Computed values

With r²SCAN+rVV10, we obtain for the reaction Ge-S + H2O → Ge-OH + H-S of one molecule with one Ge-S bond in non-crystalline GeS2 (at one 2.14 Å bond picked for a low transition state and for a low product, with the attacked Ge bonded to 3 S, and the leaving S to 2 Ge at an angle of 100° to the bond, with the molecule beside it, before it reacts) (remark: a learned potential made the glass) a Bader charge of the attacked Ge of 1.58 e, a Bader charge of the leaving S of -0.72 e, a Bader charge of the molecule's O of -1.29 e and a Bader charge of the transferred H of 0.64 e.